Calculated properties

Compound & Space group & Theory & Result \\
\hline
ordered AlAs0.8P0.2 & I-4 & HSE06 hybrid DFT & mass per unit volume 3.461 g/cc; average nearest-neighbor distance 2.416 Å; lattice parameter along the a axis 8.908 Å; cell parameter along the c axis 5.630 Å; mean bond length between the P site and its 4 nearest neighbours 2.381 Å \\
LaCuGeI & R-3m & r²SCAN+D3(BJ) & mass per unit volume 6.077 g/cc; average nearest-neighbor distance 2.747 Å; lattice parameter along the a axis 4.203 Å; cell parameter along the c axis 43.09 Å; mean bond length between the Cu site and its 4 nearest neighbours 2.461 Å \\
CuSnSb & P3m1 & GGA-PBEsol & mass per unit volume 7.603 g/cc; average nearest-neighbor distance 2.615 Å; lattice parameter along the a axis 4.006 Å; cell parameter along the c axis 4.778 Å; mean bond length between the Cu site and its 6 nearest neighbours 2.628 Å \\
ordered Zn0.5Cd0.5Te0.5Se0.5 & P4/mmm & r2SCAN meta-GGA & mass per unit volume 6.779 g/cc; average nearest-neighbor distance 2.829 Å; lattice parameter along the a axis 4.001 Å; cell parameter along the c axis 5.883 Å; mean bond length between the Zn site and its 6 nearest neighbours 2.866 Å \\
Zr2Pt3Pd3 & Pmmm & r2SCAN meta-GGA & mass per unit volume 13.97 g/cc; average nearest-neighbor distance 2.826 Å; lattice parameter along the a axis 4.013 Å; lattice parameter b 4.037 Å; cell parameter along the c axis 7.973 Å; mean bond length between the Zr site and its 12 nearest neighbours 2.837 Å \\
V6WCr & P4/mmm & r2SCAN meta-GGA & mass per unit volume 8.428 g/cc; average nearest-neighbor distance 2.573 Å; lattice parameter along the a axis 4.220 Å; cell parameter along the c axis 5.990 Å; mean bond length between the Cr site and its 8 nearest neighbours 2.558 Å \\
MgScPt4Ge2 & Amm2 & r2SCAN meta-GGA & mass per unit volume 12.55 g/cc; average nearest-neighbor distance 2.587 Å; lattice parameter along the a axis 7.121 Å; lattice parameter b 3.538 Å; cell parameter along the c axis 10.45 Å; average Ge-site bond length (first coordination sphere) 2.620 Å \\
In3Ga4Sb4As3 & R3m & r2SCAN meta-GGA & mass per unit volume 5.489 g/cc; average nearest-neighbor distance 2.602 Å; lattice parameter along the a axis 4.333 Å; cell parameter along the c axis 74.53 Å; mean bond length between the Sb site and its 4 nearest neighbours 2.713 Å \\